Computed values

1. α-GaN, Fe incorporated on the Ga sublattice paired with S incorporated on the N sublattice (Fe_Ga–S_N), charge 0, spin 2, about Cs symmetry, nucleus: Ga with 4 N at 1.92 to 1.97 Å, 2.88 Å from the atom with the most spin, mean of 2 alike: PBEsol on HSE06 geometries (remark: the isotropic part lacks core polarization) gallium-69 contact hyperfine constant 6.62 MHz, axial hyperfine coupling constant b of ⁶⁹Ga (with A∥ = a + 2b) 0.84 MHz
2. zinc-blende GaAs, Ir incorporated on the Ga sublattice (Ir_Ga), charge +1, spin 1/2, about C3v symmetry, nucleus: Ga with 4 As at 2.45 to 2.46 Å, 8.07 Å from the atom with the most spin, mean of 3 alike: r²SCAN on HSE06 geometries (remark: sensitive to the k-mesh; rough, as it's sensitive to the k-mesh; the isotropic part lacks core polarization; in a test radical the isotropic part was over 25% off the all-electron value) gallium-69 contact hyperfine constant 28.4 MHz, axial hyperfine coupling constant b of ⁶⁹Ga (with A∥ = a + 2b) 1.16 MHz
3. β-Ga2O3 (space group C2/m), Be incorporated on the Ga sublattice paired with a vacancy on the O sublattice (Be_Ga–V_O), charge 0, spin 1/2, on the Ga site with 4 O at a mean 1.84 Å and the O site with 3 Ga at a mean 1.91 Å, about Cs symmetry, nucleus: Ga with 4 O at 1.83 to 1.86 Å, 3.31 Å from the atom with the most spin, mean of 2 alike: r²SCAN on HSE06 geometries (remark: this charge is never the stable one; the isotropic part lacks core polarization; in a test radical the isotropic part was over 25% off the all-electron value) gallium-69 contact hyperfine constant 89.4 MHz, axial hyperfine coupling constant b of ⁶⁹Ga (with A∥ = a + 2b) 1.66 MHz